DFT results

SnSi₅C₆ (Cm), (001) in-plane biaxial strain of -3.6% by PBEsol => hole mass (harmonic mean over directions) 0.748 m_e, energy relative to the unstrained cell 44.29 meV/atom, mean in-plane stress, positive in tension -18.28 GPa
YSi₂TaO₈ (I4̄m2) by PBEsol => hole mass (harmonic mean over directions) 2.416 m_e, shear modulus (Hill average) 98.46 GPa, Young's modulus (Hill average) 256.3 GPa, elastic constant C11 404.8 GPa, elastic constant C12 60.30 GPa
Sc3InAlN5 (R3m) by LDA => hole mass (harmonic mean over directions) 0.595 m_e
Sn₅Ge₃O₈ (Cm), under an applied pressure of 1 GPa by rev-vdW-DF2 => hole mass (harmonic mean over directions) 1.039 m_e
AgNO₂ (Imm2), uniaxially strained by +2.4% along [100], zero transverse strain by rVV10 => hole mass (harmonic mean over directions) 1.765 m_e, energy relative to the unstrained cell 0.677 meV/atom, uniaxial stress, positive in tension 0.633 GPa
PbGeO2 (Cmc21) by rev-vdW-DF2 (remark: doubtful) => hole mass (harmonic mean over directions) 2.295 m_e
Ga₅P₂As₂Sb (Cm), (001) in-plane biaxial strain of -3% by PBEsol+D3(BJ) => hole mass (harmonic mean over directions) 0.235 m_e
BaSrZr₂O₆ (Amm2), uniaxial [001] strain of +2.4% by LDA => hole mass (harmonic mean over directions) 1.425 m_e
Al₄PAs₃ (R3m), lattice parameters set to Ga₄PAs₃ values by optB88-vdW => hole mass (harmonic mean over directions) 0.278 m_e
alpha-CaF₂ by revPBE => hole mass (harmonic mean over directions) 2.157 m_e
Ca4NSbBr2 (I-4m2), at 3 GPa by optB86b-vdW (remark: doubtful) => hole mass (harmonic mean over directions) 0.840 m_e
Ba2ZrTiO6 (P4/mmm), +3% biaxial strain in the (110) plane by PBE => hole mass (harmonic mean over directions) 1.370 m_e, energy relative to the unstrained cell 22.11 meV/atom, mean in-plane stress, positive in tension 8.136 GPa
Pb₃ZrHf₂O₉ (Cmm2) by mBJ => hole mass (harmonic mean over directions) 0.737 m_e
MoSe₂, nanosheet, in-plane uniaxial ε = +1.2%, ⊥ shortest lattice translation by GFN1-xTB (tight binding) (remark: doubtful) => hole mass (harmonic mean over directions) 1.942 m_e
LaScTa2O8 (P2) by r2SCAN (remark: doubtful) => hole mass (harmonic mean over directions) 2.916 m_e
Si2C3 (I-4m2), -1.2% uniaxial strain along [001] by LAK (remark: doubtful) => hole mass (harmonic mean over directions) 0.771 m_e
Tl₂AgInCl₆ (P3̄m1) by PBE (remark: doubtful) => hole mass (harmonic mean over directions) 2.541 m_e
InS (C2/m), (001) in-plane biaxial strain of -1% by r²SCAN+rVV10 => hole mass (harmonic mean over directions) 0.390 m_e, energy relative to the unstrained cell 1.127 meV/atom, mean in-plane stress, positive in tension -0.754 GPa
YTaO₄ (P4̄m2) by r²SCAN+D3(BJ) (remark: doubtful) => hole mass (harmonic mean over directions) 1.373 m_e
Sr₄ZrHf₃O₁₂ (Pmmm), under an applied pressure of 2 GPa by mBJ (remark: doubtful) => hole mass (harmonic mean over directions) 1.470 m_e
PbSnO₃ (P4mm) by rev-vdW-DF2 (remark: doubtful) => hole mass (harmonic mean over directions) 1.722 m_e
Cu₃Cl₂Br (I4/mmm) by PBE => hole mass (harmonic mean over directions) 0.706 m_e
Bi₃SbSeTe₅ (Cm) by PBE => hole mass (harmonic mean over directions) 0.247 m_e
ZnSiN₂ (R3̄m) by optB88-vdW => hole mass (harmonic mean over directions) 0.681 m_e, shear modulus (Hill average) 117.2 GPa, Young's modulus (Hill average) 297.8 GPa, elastic constant C11 499.9 GPa, elastic constant C12 111.5 GPa
GeSi₃O₈ (Pmmm), under an applied pressure of 10 GPa by GLLB-SC => hole mass (harmonic mean over directions) 1.560 m_e
Mg₅ZnO₆ (C2/m), [001]–[010] shear strain: +4.5% by PBE (remark: doubtful) => hole mass (harmonic mean over directions) 1.748 m_e
GaB₅N₆ (P6̄2m), (112̄0) in-plane biaxial strain of -0.8% by rev-vdW-DF2 => hole mass (harmonic mean over directions) 0.917 m_e, energy relative to the unstrained cell 1.521 meV/atom, mean in-plane stress, positive in tension -2.958 GPa
ZrGeO₄ (Pmn2₁), (100) in-plane biaxial strain of +3% by MS2 => hole mass (harmonic mean over directions) 2.011 m_e, energy relative to the unstrained cell 21.15 meV/atom, mean in-plane stress, positive in tension 9.840 GPa
RbSnBr3 (Pm-3m), -0.5% biaxial strain in the (111) plane by PBE+D3(BJ)+SOC (remark: doubtful: the gap is so narrow that the bands may be inverted) => hole mass (harmonic mean over directions) 0.043 m_e
Ba2CaHf3O9 (Cmmm) by PBEsol (remark: doubtful) => hole mass (harmonic mean over directions) 1.264 m_e
LiNbO₃ (Pm3̄m) by mBJ (remark: doubtful) => hole mass (harmonic mean over directions) 1.843 m_e
RbNa5S6 (Amm2), +1.5% biaxial strain in the (010) plane by WC => hole mass (harmonic mean over directions) 1.252 m_e, energy relative to the unstrained cell 1.381 meV/atom, mean in-plane stress, positive in tension 0.588 GPa